Calculated properties

β-silicon carbide, substitutional vanadium impurity at the Si site, 3C polytype, charge -1, spin 1, about Td symmetry, nucleus: Si with 4 C at 1.85 to 1.90 Å, 3.09 Å from the atom with the most spin, mean of 12 alike by HSE06 (remark: the isotropic part lacks core polarization) => isotropic hyperfine interaction with the ²⁹Si nucleus -15.2 MHz, b(²⁹Si) (A∥ = a + 2b) -0.84 MHz
diamond cubic silicon (Fd-3m), Pt_Si–Sn_Si, charge +1, spin 1/2, about Cs symmetry, nucleus: Si with 3 Si at 2.34 to 2.36 Å and 1 Pt at 2.35 Å, with the most spin by r2SCAN on HSE06 geometries (remark: the isotropic part lacks core polarization) => isotropic hyperfine interaction with the ²⁹Si nucleus -65.1 MHz, b(²⁹Si) (A∥ = a + 2b) -25.1 MHz
Si2N2O (disilicon dinitride oxide) (Cmc21), Ni_Si, charge 0, spin 2, about C1 symmetry, nucleus: Si with 1 O at 1.61 Å and 3 N at 1.71 to 1.76 Å, 3.1 Å from the atom with the most spin by HSE06 (remark: the isotropic part lacks core polarization) => isotropic hyperfine interaction with the ²⁹Si nucleus 7.14 MHz, b(²⁹Si) (A∥ = a + 2b) -0.29 MHz
zinc-blende Si0.5Ge0.5, Pt_Si, an ordered alloy, charge +1, spin 1/2, about C3v symmetry, nucleus: Si with 4 Ge at 2.40 Å, 7.92 Å from the atom with the most spin, mean of 3 alike by PBEsol on HSE06 geometries (remark: sensitive to the k-mesh; rough, as it's sensitive to the k-mesh; the isotropic part lacks core polarization) => isotropic hyperfine interaction with the ²⁹Si nucleus -3.77 MHz, b(²⁹Si) (A∥ = a + 2b) -1.34 MHz
HfSiO4 (I41/amd), Sc on Hf's site, charge +1, spin 1, about C1 symmetry, nucleus: Si with 4 O at 1.60 to 1.67 Å, 3.28 Å from the atom with the most spin by HSE06 (remark: a lower, rearranged state exists; the isotropic part lacks core polarization) => isotropic hyperfine interaction with the ²⁹Si nucleus 12.7 MHz, b(²⁹Si) (A∥ = a + 2b) -0.37 MHz
low quartz (silica), Ir_i, charge +2, spin 1/2, about C1 symmetry, nucleus: Si with 4 O at 1.58 to 1.68 Å, 2.94 Å from the atom with the most spin by r2SCAN on HSE06 geometries (remark: the isotropic part lacks core polarization) => isotropic hyperfine interaction with the ²⁹Si nucleus 3.39 MHz, b(²⁹Si) (A∥ = a + 2b) 0.48 MHz
beta-silicon nitride (P63/m), Tc_Si, charge 0, spin 1/2, about Cs symmetry, nucleus: Si with 4 N at 1.71 to 1.75 Å, 3.01 Å from the atom with the most spin, mean of 2 alike by r2SCAN on HSE06 geometries (remark: the isotropic part lacks core polarization) => isotropic hyperfine interaction with the ²⁹Si nucleus 2.46 MHz, b(²⁹Si) (A∥ = a + 2b) -0.72 MHz
ZrSiO4 (zirconium silicate) (I41/amd), P_Si–V_O, charge 0, spin 1/2, about Cs symmetry, nucleus: Si with 4 O at 1.63 Å, 3.62 Å from the atom with the most spin by DD-PBE0 on HSE06 geometries (remark: the isotropic part lacks core polarization) => isotropic hyperfine interaction with the ²⁹Si nucleus -28.8 MHz, b(²⁹Si) (A∥ = a + 2b) -0.87 MHz